DFT results

We ran LAK ΔSCF on r²SCAN geometries on a metal with a share of the trapped electrons at interstitial H (charge -1; with two electrons trapped on metals) in amorphous oxide with a metal composition of In:Ga:Zn = 1:2:1 (remark: not checked against measurements; a learned potential made the glass; without the cell's charged background, about 0.2 eV higher per unit of positive charge; some sites may ionize in a larger cell; most sites include a lasting rearrangement of the glass; most sites are probably less stable than at charge +1) and found that its mean Ga 2p core-level binding-energy shift over 8 Ga sites (relative to the Ga mean in the defect-free film) is -0.58 eV, its minimum Ga 2p core-level shift (CLS) across 8 Ga sites, referenced to the mean Ga binding energy in the defect-free film is -1.00 eV, its Ga 2p core-level binding energy shift relative to the Ga average in the defect-free film (maximum over 8 sites where the atom is Ga) is -0.15 eV, its mean In 3d core-level binding-energy shift over 14 In sites (relative to the In mean in the defect-free film) is -0.45 eV, its minimum In 3d core-level shift (CLS) across 14 In sites, referenced to the mean In binding energy in the defect-free film is -0.93 eV and its In 3d core-level binding energy shift relative to the In average in the defect-free film (maximum over 14 sites where the atom is In) is 0.08 eV.
We ran PBEsol ΔSCF on r²SCAN+rVV10 geometries on a surface Y atom (bonded to 5 O, and to N of the adsorbate; 1.1 Å below the adsorbate-free surface's top heavy atom) beside the adsorbed product of the step OH* + aniline → NHPh* + H2O on hydroxylated bixbyite Y2O3(111) surface with 3.1 bridging OH groups per nm² (θ = 0.52 nm⁻²) (remark: its lab check passed, but had no case like this; the product may have lower forms; less sure for a transition metal in a compound) and found that its Y 3d5/2 core-level shift with respect to the substrate line is 0.30 eV.
When an isolated pair of neutral Cl and Cu atoms (lowest electronic state found, head-on collision, by centre-of-mass energy) is calculated with scalar-relativistic r²SCAN (remark: not checked against measurements), the minimum approach distance at an energy of 1 eV is 1.521 angstrom, the minimum approach distance at an energy of 3 eV is 1.462 angstrom, the minimum approach distance at an energy of 10 eV is 1.329 angstrom, the minimum approach distance at an energy of 30 eV is 1.140 angstrom, the minimum approach distance at an energy of 100 eV is 0.893 angstrom and the minimum approach distance at an energy of 300 eV is 0.691 angstrom.
When the aqueous cleavage of the Ga-Sb bond of Ga(OH)2(H2O)-SbH2 (a cluster model of GaSb) by H3PO4 (3 further explicit waters, etchant at 1 mol/L, a path on which the metal first binds the new group) is calculated with ωB97M-V/SMD//B3LYP-D4 (remark: this method missed its lab check; the metal has fewer neighbors than in many solids, so may react far more easily than its film; the metal may hold too few waters; ωB97M-V's barriers on metals are below measured ones), the Gibbs free energy of activation ΔG‡ at 25 °C for the greatest climb from the reactants or any previously reached minimum is 91.4 kJ mol⁻¹ and the decadic logarithm of the Eyring–Polanyi rate per bond in s⁻¹ at 25 °C with etchant at 1 mol dm⁻³ is -3.2.
We ran HISS on As_Hf in m-HfO2 (spin state with total moment 0 μB for defect charge -3 and 1 μB for defect charge -4) (remark: one charge is never the lowest (negative U); the same atoms are lower as another defect; a lower electronic state was found; it has rearranged away from the named sites; one vibration describes it poorly; the carrier changes its orbital on the way; from an extrapolated curve; such barriers missed their lab check, and real ones can be far lower) and found that its electron capture barrier Eb (classical, CCD, initial charge state q = -3) is 1.77 eV and its nonradiative electron capture barrier in the Marcus approximation, charge state -3 before capture is 0.74 eV.
When the V_O–V_Hf center in ordered Hf0.5Zr0.5O2 [Pc, no. 7] (polar orthorhombic phase, Hf and Zr in alternate (001) planes, charge -2, on the O site with 2 Hf at 2.04 to 2.13 Å and 1 Zr at 2.17 Å, atom: O with 2 Zr at 2.04 to 2.15 Å and 1 Hf at 2.06 Å, 2.4 Å from the defect) is calculated with r²SCAN ΔSCF (remark: such values missed their lab check), the O 1s core-level shift relative to the same site in the perfect crystal is -1.06 eV, the O 1s binding energy minus its site-averaged value in the defect-free lattice is -0.84 eV, the O 1s initial-state CLS vs. the equivalent site in defect-free bulk is -1.02 eV and the screening contribution to the O 1s binding-energy shift with respect to the corresponding site in the pristine crystal is -0.04 eV.
When an In atom (with a share of the trapped electrons; neighbours O at 2.13, 2.25, 2.28 and 2.32 Å; nearest metal Zn at 2.62 Å; 4.24 Å from the defect) at interstitial H (charge -1; as a hydroxyl; nearest metals Zn at 2.5 Å, Zn at 2.5 Å, Zn at 2.6 Å, Zn at 2.6 Å and In at 2.7 Å) in amorphous In-Zn oxide (In:Zn = 1:2) is calculated with LAK on r²SCAN geometries (remark: such values missed their lab check, which had only other elements; a learned potential made the glass; it may ionize in a larger cell; metals trap two of the electrons, and in HSE06 such forms are almost never as stable as charge +1), the indium-115 quadrupolar coupling C_Q is -365 MHz and the asymmetry parameter η of the electric field gradient tensor is 0.19.
When the reactant complex of the gas-phase ligand exchange TaF5 + Zn(C2H5)2 → Ta(C2H5)F4 + Zn(C2H5)F (singlet) is calculated with PBE0-D3(BJ)//ωB97X-D3(BJ) (remark: not checked against measurements), the enthalpy change from the free reactants at 298 K is -20.1 kJ mol⁻¹.
We ran PBEsol ΔSCF on r²SCAN+rVV10 geometries on a Si atom (in ClSi; bonded to Cl, and to 4 Mo of the surface) of reacted SiCl4 (split into ClSi (on Mo) and 3 × Cl (on Mo)) on clean (110) surface of molybdenum (θ = 0.89 nm⁻²) (remark: its lab check passed, but had no case like this; other products may be lower) and found that its BE(Si 2p3/2) relative to the Fermi edge with single-line experimental calibration is 99.33 eV.
When the reaction HCl* + O* → OH* + Cl* on Al-terminated θ-CuAl2(001) is calculated with harmonic transition-state theory on rev-vdW-DF2 (remark: this method missed its lab check on barriers; no saddle, as the path falls straight to the products), the log₁₀(k1/s⁻¹), forward step, per site with θ = 1 for each adsorbed reactant, T = 200 °C is 12.7, the log₁₀(k1/s⁻¹), forward step, per site with θ = 1 for each adsorbed reactant, T = 300 °C is 12.6 and the log₁₀(k1/s⁻¹), forward step, per site with θ = 1 for each adsorbed reactant, T = 400 °C is 12.5.
When As_B in cubic BAs [F-43m, no. 216] (charge 0, atom: As with 4 As at 2.40 to 2.43 Å, part of the defect) is calculated with HSE06 ΔSCF on r²SCAN geometries (remark: such values missed their lab check), the As 3d core-electron binding energy shift (ΔCEBE) relative to the pristine lattice is -0.27 eV.
When P21/c HfO2 with 6.25% of the cations replaced by Si (epitaxial constraint: polar phase (001), biaxial strain +1%, orientation of lowest energy for this phase, 1 SQS, Hf30Si2O64) is calculated with r²SCAN+rVV10 (remark: not checked against measurements), the ⟨ε^S⟩, static relative permittivity is 17.4, the clamped out-of-plane static permittivity, with the long and twofold axes both in the film plane is 19.6, the ε∞ (mean) is 4.49, the ε_min^S (static, smallest principal value) is 14.9, the intermediate principal value of the clamped static dielectric tensor is 17.4 and the maximum principal value of the clamped static dielectric tensor (constant strain) is 19.8.
We ran LAK on r²SCAN geometries on a Ga atom (bonded to 4 O; 2.78 Å from the defect) at an O vacancy holding two H (charge 0; as two H on metals; the missing O was bonded to 1 In, 1 Ga and 1 Zn; nearest metals Zn at 1.5 Å, Ga at 2.0 Å, In at 2.2 Å, Ga at 2.8 Å and Zn at 3.7 Å) in amorphous In-Ga-Zn oxide (In:Ga:Zn = 2:1:1) (remark: such values missed their lab check; a learned potential made the glass) and found that its ⁷¹Ga quadrupole coupling constant (C_Q) is -22.1 MHz.
When a surface F atom (bonded to Al; accepting an H bond from Cl; 0.4 Å above the adsorbate-free surface's top heavy atom) beside intact adsorbed HCl on amorphous Al2O3 with 7.2 F per nm² (coverage 0.90 per nm²) is calculated with PBEsol ΔSCF on r²SCAN+rVV10 geometries (remark: its lab check passed, but had no case like this; one small patch, and a learned potential made the glass; the surface is metastable, as it has a lower form; a bond of the surface opens), the F 1s XPS binding energy referred to the vacuum level of the surface before adsorption and calibrated to a single measured peak is 691.94 eV.
We ran ωB97M-V//ωB97X-D3(BJ) on gaseous MoCl2(OH)⁺ (triplet, cation of: dichloro(hydroxo)molybdenum) (remark: the singlet is spin-contaminated, so the true gap is probably about twice this) and found that its ΔE(triplet → singlet) excluding zero-point energy is 0.24 eV.
When HfCl4 adsorbed on a full inhibitor layer of (dimethylamino)trimethylsilane (bound by SiMe3(NMe2) + H* → SiC3H9* + C2H7N; 2.7 per nm²), less one molecule per cell, on amorphous MoO3 surface bearing 4.1 OH groups per square nanometer, a model of the native oxide on Mo metal (lateral cell area: 1.46 nm²) is calculated with r²SCAN+rVV10 (remark: not checked against measurements; one patch of a glass that a learned potential made), the molecular adsorption energy (negative if bound) is -1.18 eV.
When the F_i–Al_Si center in low quartz (SiO2) (charge +1, spin 1/2, about C1 symmetry, nucleus: Si with 4 O at 1.60 to 1.62 Å, 3.63 Å from the atom with the most spin) is calculated with HSE06 hybrid DFT (remark: a lower, rearranged state exists; HSE06, which gave the structure, may spread the hole too far; the isotropic part lacks core polarization), the smallest-magnitude principal value of the ²⁹Si hyperfine tensor is 10.2 MHz, the ²⁹Si A-tensor principal component of second-largest magnitude is 11.6 MHz and the largest-magnitude principal component of A(²⁹Si) is 11.8 MHz.
When Ca2Pd3Ge (calcium palladium germanide) [R-3m, no. 166] is calculated with r²SCAN+SOC + Boltzmann transport (remark: the same calculation in r2SCAN missed its lab check), the phonon-limited electrical resistivity along a at 295 K is 18.0 μΩ cm, the c-axis phonon-limited resistivity at 295 K is 8.94 μΩ cm and the orientationally averaged phonon-limited resistivity at 295 K is 13.5 μΩ cm.
We ran r2SCAN meta-GGA on an O atom (neighbours Ga at 1.95 Å (which has 4 O), Zn at 1.99 Å (4 O), In at 2.22 Å (4 O), In at 2.27 Å (6 O); 2.79 Å from the defect) at an O vacancy (charge +1; the missing O was bonded to 4 In; nearest metals In at 1.8 Å, In at 2.1 Å, In at 2.2 Å, In at 2.6 Å and In at 3.6 Å) in amorphous oxide with a metal composition of In:Ga:Zn = 4:1:1 (remark: a learned potential made the glass; this form is never the stable one in HSE06) and found that its local s spin magnetization inside the PAW sphere is 0.007 electrons and its spin-up minus spin-down p occupancy of the atom's PAW sphere is 0.068 electrons.
When solid Cu(C10H19N2)2 (C10H19N2 has SMILES C[N-]C(C)=CC(C)=NCC(C)C) (molecular crystal, space group C2/c, 2 formula units per primitive cell) is calculated with r²SCAN+rVV10//rev-vdW-DF2 (remark: the same calculation in rev-vdW-DF2 missed its lab check on differences between like compounds), the electronic sublimation energy (no vibrational corrections) is 143.1 kJ mol⁻¹ and the sublimation enthalpy at 298 K, estimated as the static lattice energy magnitude minus 2RT is 138.1 kJ mol⁻¹.
We ran r²SCAN+rVV10 on (La, Ta) co-doped monoclinic Hf0.5Zr0.5O2 (P21/c) with 6.25% La and 6.25% Ta on the cation sites (epitaxial constraint: polar phase (001), biaxial strain -2%, orientation of lowest energy for this phase, 1 SQS, Hf14Zr14La2Ta2O64) and found that its mean atomic charge of La from Bader analysis is 2.13 e, its mean atomic charge of Hf from Bader analysis is 2.71 e, its mean atomic charge of Zr from Bader analysis is 2.68 e, its mean atomic charge of Ta from Bader analysis is 3.03 e and its mean atomic charge of O from Bader analysis is -1.34 e.
When an isolated neutral S–Xe atom pair (most stable electronic state found, plus sign indicates excess positive charge on the Xe side) is calculated with scalar-relativistic r²SCAN, the permanent dipole moment (PDM) at R = 0.6 Å is 1.06 D, the permanent dipole moment (PDM) at R = 0.7 Å is 1.38 D, the permanent dipole moment (PDM) at R = 0.8 Å is 2.52 D, the permanent dipole moment (PDM) at R = 0.9 Å is 2.72 D, the permanent dipole moment (PDM) at R = 1 Å is 0.54 D and the permanent dipole moment (PDM) at R = 1.1 Å is 0.15 D.
We ran optB88-vdW//rev-vdW-DF2 on the reaction Ta(NH2)F3* → Ta(HF)(NH)F2* on N-terminated ε-TaN(10-11) (remark: this method puts whole depositions too far uphill) and found that its ΔE_rxn (species adsorbed separately) is 1.44 eV.
When the reaction SiH2Cl2(g) → SiH2Cl* + Cl* (dissociative adsorption) at the two atoms of one dimer (bare Si and bare Si) on otherwise Br-terminated Si(001)-(2×1) (2.36 nm² slab cell) is calculated with RPBE//r²SCAN+rVV10 (remark: r2SCAN+rVV10 missed its lab check on barriers), the activation barrier relative to the adsorbed state is 0.18 eV, the ΔETS with reactants at infinite separation as reference is 0.35 eV, the reverse barrier height Eb,rev is 1.37 eV and the Ea,overall (largest energy increase from any state to a later one) is 0.35 eV.